Calculations on C12H8N2Te4 (P-1) with r2SCAN+D3(BJ) yield a maximum first-shell bond length around tellurium of 2.065 Å.
Calculations on GaCdBi<sub>2</sub> (No. 225) with rMS-RPBEl yield a volume of 26.2 Å³/atom.
With mBJ, we obtain for ordered CuIn<sub>0.5</sub>Ga<sub>0.5</sub>S<sub>2</sub> (No. 121) (at 3 GPa) a harmonic mean of the directional hole effective masses of 0.699 m_0.
With r2SCAN+D4, we obtain for BaMg<sub>6</sub>Ag<sub>4</sub> (No. 187) (remark: doubtful: it includes the strain energy of another functional's geometry) an enthalpy of formation of -0.15 eV per atom.